Calculated properties

r²SCAN predicts that FePd2Pt [P4/mmm] has a real part ε1 of the complex permittivity for 633 nm light of -15 and an ε″(633 nm) of 25. r²SCAN gives CuGa5 [Cmmm] a real part ε1 of the complex permittivity for 633 nm light of -36 and an ε″(633 nm) of 28. r2SCAN+rVV10 gives TlSe-type GaInSe₂ a real part ε1 of the complex permittivity for 633 nm light of 9.6 and an ε″(633 nm) of 2.8. r²SCAN gives CaGaRh₂Si [I4mm] a real part ε1 of the complex permittivity for 633 nm light of -0.39 and an ε″(633 nm) of 18. r²SCAN predicts that Y2NiC4 [Ibam] has a real part ε1 of the complex permittivity for 633 nm light of 2.2 and an ε″(633 nm) of 12. r²SCAN predicts that Ga₃Ir₄La₂Sn [P4̄m2] has a real part ε1 of the complex permittivity for 633 nm light of -0.87 and an ε″(633 nm) of 21. r²SCAN gives Au₂CaGe₂ [I4/mmm] a real part ε1 of the complex permittivity for 633 nm light of 5.0 and an ε″(633 nm) of 9.3. r²SCAN gives NiPt₄Si₃Y₂ [P4̄m2] a real part ε1 of the complex permittivity for 633 nm light of -2.3 and an ε″(633 nm) of 15. r²SCAN gives Ba₃Ga₉Rh₂ [Immm] a real part ε1 of the complex permittivity for 633 nm light of -1.8 and an ε″(633 nm) of 18. r²SCAN predicts that Ca2In3Sn [Pmm2] has a real part ε1 of the complex permittivity for 633 nm light of -13 and an ε″(633 nm) of 16. r²SCAN predicts that GeNiY [Pnma] has a real part ε1 of the complex permittivity for 633 nm light of 3.0 and an ε″(633 nm) of 15. r²SCAN gives Zn [P6₃/mmc] a real part ε1 of the complex permittivity for 633 nm light of -20 and an ε″(633 nm) of 62. r²SCAN predicts that Mg₃RhSn₂ [Immm] has a real part ε1 of the complex permittivity for 633 nm light of -2.5 and an ε″(633 nm) of 15. r²SCAN predicts that Ta5SnB2 [I4/mcm] has a real part ε1 of the complex permittivity for 633 nm light of 1.8 and an ε″(633 nm) of 23. r²SCAN predicts that As₃Pd₄SnSr₂ [P4̄m2] has a real part ε1 of the complex permittivity for 633 nm light of -7.0 and an ε″(633 nm) of 8.9. r²SCAN predicts that Zr3Pd2In3 [P-62m] has a real part ε1 of the complex permittivity for 633 nm light of -0.03 and an ε″(633 nm) of 22.